r²SCAN predicts that a K substitutional on Ti in anatase TiO2 (1 out of 10) has a total spin magnetic moment of the cell of 3 μB and a maximum site-projected spin moment of 0.749 μB.
HSE06 gives CeRuSn(001) (C2/m) (film thickness 9.6 Å) (remark: doubtful) an electron work function of 4.2 eV.
GW (G0W0 from PBEsol) gives a free-standing 2D crystal of TlCuS (P4/nmm) (1 monolayer) a calculated smallest direct gap of 1.383 eV.
r2SCAN+D3(BJ) predicts that BiSbSe2Te (R3m) has a conduction-band effective mass of 0.13 m0.
LDA gives Sn2ZnO3 (Pmn21) a hole effective mass (harmonic mean over directions) of 0.424 m0.
DD-PBE0 gives Li4BaSrO4 (C2/m) a calculated band gap of 5.9 eV.
HSEsol gives YCo2Ga2(100) (I4/mmm) (film thickness 4.0 Å) (remark: doubtful) an electron work function of 3.9 eV.
optPBE-vdW predicts that a neutral missing Nb atom in Nb2CrPt9 (P4/mmm) (24 atoms/cell) has an electronic DOS in a window of about ±0.4 eV centered on the Fermi energy of 0.826 states/eV per atom, a spin polarization near the Fermi level of 34.98 %, a total spin magnetic moment of the cell of 6.251 μB and a maximum site-projected spin moment of 3.171 μB.
r²SCAN predicts that ZnCuCr4Se8 (F-43m) has a magnetic moment of 0.8 μB per atom.
PBEsol predicts that LaCo4B4(001) (P42/n) (film thickness 5.6 Å) has an electronic DOS in a window of about ±0.2 eV centered on the Fermi energy of 0.761 states/eV per atom.
r²SCAN gives Mg2V3O8 (C2/m) a formation energy per atom of -2.7 eV per atom.
GAM predicts that ScMoO2(11-20) (R-3m) (film thickness 10.6 Å) (remark: doubtful: it includes the strain energy of another functional's geometry) has a surface energy of 0.1 J/m2.